In2GaAlO6 (space group R3) was studied in PBEsol, where its computed smallest direct gap equals 2.323 eV. niobium arsenide (NbAs) (space group P63mc) was studied in PBE, where its density equals 6.662 g/cm³, its mean distance to the nearest neighbour equals 2.530 Å, its lattice constant a equals 3.400 Å, its lattice constant c equals 8.360 Å and its mean distance from the As site to its 4 nearest neighbours equals 2.556 Å. In the lab, NbAs (tetragonal, I41md) shows a density of 7.93 g/cm³.